Computed values

Crystal	Space group	Case	Theory	Remark	Result
ZnSbBiO	No. 129	3 GPa	r²SCAN+D4	-	density of states within about 0.2 eV of the Fermi energy 0.266 states/eV per atom
RbKRhF₆	No. 216	uniaxial [001] strain of +1.5%	GGA-PBE	-	density of states within about 0.2 eV of the Fermi energy 0.801 states/eV per atom; spin polarisation near the Fermi level -99.58 %; maximum local spin moment 0.678 Bohr magnetons
HfZr2NbN4	R3m	+1.5% uniaxial strain along [0001]	r²SCAN	-	density of states within about 0.2 eV of the Fermi energy 0.354 states/eV per atom; energy relative to the unstrained structure 2.451 meV per atom; axial stress under uniaxial loading (tensile positive) 4.543 GPa
FeB-type HfSi	No. 62	biaxially strained by +1% in the (001) plane	GGA-PBE	-	density of states within about 0.2 eV of the Fermi energy 0.222 states/eV per atom
In4PO4I	C2/m	+3% uniaxial strain along [100], other dimensions held	r²SCAN	doubtful: the average over energy may be far from the value at the Fermi level itself, and can even change the other way	density of states within about 0.2 eV of the Fermi energy 0.309 states/eV per atom
HfTiGe₂Si₂	No. 22	-	GGA-PBE	-	density of states within about 0.2 eV of the Fermi energy 0.360 states/eV per atom
W3Al	Pm-3n	-	DFT-LDA	-	density of states within about 0.2 eV of the Fermi energy 0.404 states/eV per atom
VNb	No. 11	-	GGA-PBE	-	density of states within about 0.2 eV of the Fermi energy 1.641 states/eV per atom; Fermi velocity averaged over the Fermi surface 3.055 10⁵ m/s
rutile NbO₂	-	-	AM05	-	density of states within about 0.2 eV of the Fermi energy 0.497 states/eV per atom
NbWCN	No. 25	-	rev-vdW-DF2	-	density of states within about 0.2 eV of the Fermi energy 0.116 states/eV per atom
FeSi	No. 194	wurtzite-type initial configuration	GGA-PBEsol	-	density of states within about 0.2 eV of the Fermi energy 1.112 states/eV per atom; Fermi velocity averaged over the Fermi surface 2.724 10⁵ m/s; spin polarisation near the Fermi level -50.99 %; maximum local spin moment 1.361 Bohr magnetons; energy per atom referenced to the P213 structure 858.5 meV per atom
PtSi	No. 216	-	revTPSS	-	density of states within about 0.2 eV of the Fermi energy 0.398 states/eV per atom; Fermi velocity averaged over the Fermi surface 9.717 10⁵ m/s; energy per atom referenced to the Pnma structure 482.2 meV per atom
InSb	Pmmn	-	LAK	-	density of states within about 0.2 eV of the Fermi energy 0.370 states/eV per atom; Fermi velocity averaged over the Fermi surface 11.60 10⁵ m/s
Al₄Te₃	No. 166	-	GGA-PBE	-	density of states within about 0.2 eV of the Fermi energy 0.402 states/eV per atom
PtCdS2	P4/mmm	-	r²SCAN	-	density of states within about 0.2 eV of the Fermi energy 0.279 states/eV per atom; Fermi velocity averaged over the Fermi surface 9.601 10⁵ m/s
Ti₃Hg	No. 221	-	RPBE	-	density of states within about 0.2 eV of the Fermi energy 1.345 states/eV per atom; Fermi velocity averaged over the Fermi surface 2.016 10⁵ m/s